Simulation summary

Formula & Symmetry & Case & experimental value & Theory & Result \\
\hline
InN (indium mononitride) & - & - & - & DFT (PBEsol) & lowest zone-center optical phonon frequency (negative if imaginary) 83.71 cm-1 \\
Mg2Au2Ga & P4/mbm & - & - & PET-MAD-S 1.6 (machine-learned potential) & lowest zone-center optical phonon frequency (negative if imaginary) -34.98 cm-1 \\
cubic LiZrPtGa & F$\bar{4}$3m, #216 & - & - & DFT (PBEsol) & lowest zone-center optical phonon frequency (negative if imaginary) 157.1 cm-1; mean electronic dielectric constant ε$_{∞}$ 17.61; strong-absorption edge at α = 10 × 10⁴ cm⁻¹ 1.903 eV; reflectance at 589 nm 56.37 %; refractive index n (λ = 589 nm) 6.710; refractive index n (λ = 193 nm) 1.288 \\
tetragonal ordered Hf$_{0.5}$Ti$_{0.5}$O$_{2}$ & P$\bar{4}$2$_{1}$m, #113 & ε$_{biax}$ = +1.6% in the (001) plane, all other strains zero & Hf0.5Ti0.5O2 (orthorhombic, Pbcn): refractive index 2.2 (film, at 550 nm, annealed, XPS Hf:Ti 0.38:0.62) & DFT (PBEsol) & lowest zone-center optical phonon frequency (negative if imaginary) -81.69 cm-1; mean electronic dielectric constant ε$_{∞}$ 6.108; directionally averaged long-wavelength refractive index 2.471; birefringence (n$_{e}$ − n$_{o}$) 0.167 \\
trigonal ordered Ga$_{0.75}$Al$_{0.25}$Se$_{0.5}$S$_{0.5}$ & P3m1, #156 & - & - & SevenNet-l3i5+D3(BJ) (machine-learned potential) & lowest zone-center optical phonon frequency (negative if imaginary) 18.59 cm-1 \\
monoclinic Al$_{6}$NP$_{3}$As$_{2}$ & Pm, #6 & - & - & GFN1-xTB (tight binding) & lowest zone-center optical phonon frequency (negative if imaginary) 53.19 cm-1 \\
monoclinic Si (elemental silicon) & C2/m, #12 & (010) biaxial strain, ε = +2.4% & - & Stillinger-Weber (force field) & lowest zone-center optical phonon frequency (negative if imaginary) 120.0 cm-1 \\
TaTi2Si2C5 & P3m1 & - & - & MACE-MPA-0 (machine-learned potential) & lowest zone-center optical phonon frequency (negative if imaginary) 65.56 cm-1 \\
tetragonal ScPdAs$_{2}$ & P4/nmm, #129 & - & - & PET-OMat-S (machine-learned potential) & lowest zone-center optical phonon frequency (negative if imaginary) 42.90 cm-1 \\
orthorhombic VNb & Pmm2, #25 & - & - & DFT (PBEsol) & lowest zone-center optical phonon frequency (negative if imaginary) 108.1 cm-1 \\
tetragonal Cs$_{5}$CoSO$_{2}$ & P4/mmm, #123 & - & - & PET-OMat-S (machine-learned potential) & lowest zone-center optical phonon frequency (negative if imaginary) -130.5 cm-1 \\
tetragonal CuAl$_{3}$P$_{2}$Te$_{2}$ & P$\bar{4}$m2, #115 & - & - & vdW-DF-cx & lowest zone-center optical phonon frequency (negative if imaginary) 46.72 cm-1 \\